Zn16AsS15 (space group I-43m) | r2SCAN | volume: 19.7 Å³ per atom
ordered Cd0.25Zn0.75Se (space group P-43m), K_Cd | the study of a defect (r2SCAN, against HSE06's band edges, with one trapped carrier's self-interaction removed) | defect's formation energy in mid-gap, under the growth that favours it: 2.00 eV
AuSc2(001) surface (space group Pnma) | LDA | surface energy: 1.61 J/m²
gamma-Ni | r2SCAN+rVV10 | calculated band gap: 0.00 eV; vs experimental value: band gap = 0 eV (a metal, no gap)
Ga27As26S (space group F-43m) | r2SCANh | calculated band gap: 0.00 eV
RuSi31 (space group I-43m) | r2SCAN | bulk modulus: 98 GPa
Zn16PoS15 (space group I-43m), (110) surface, another cut | r2SCAN | surface energy: 0.87 J/m²
Ga2Mg2La (space group P4/mmm) | r2SCAN | magnetic moment: 0.00 μB per atom
AuSr2O2I(10-14) surface (space group R-3m) | r2SCAN+rVV10 | surface energy: 0.53 J/m²
Mg2CeGe2 (space group P4/mmm) | r2SCAN | volume: 21.8 Å³ per atom
ZnAu2Hf(110) surface (space group Fm-3m) | r2SCAN+rVV10 | surface energy: 1.70 J/m²
Zr2ON2 (space group C2/m), Sb on Zr's site | r2SCAN, against HSE06's band edges | defect's donor level, below the conduction-band bottom: 0.57 eV | defect's acceptor level, above the valence-band top: 2.32 eV | defect's deepest level, from the nearer band edge: 0.57 eV